DFT results

crystal & space group & system & method & remark & ⁵⁷Fe Fermi contact coupling [MHz] & iron-57 axial hyperfine constant (A∥ − A$_{iso}$)/2 [MHz] \\
\hline
wurtzite GaN & P6$_3$mc & Fe incorporated on the Ga sublattice next to P incorporated on the N sublattice, charge +1, spin 2, about C3v symmetry, nucleus: Fe with 3 N at 1.91 Å and 1 P at 2.22 Å, part of the defect and with the most spin & hybrid DFT (HSE06) & transition-metal guests' couplings missed their lab check; may be spin-contaminated; the orbital term is left out, and may be large & -10.7 & -3.02 \\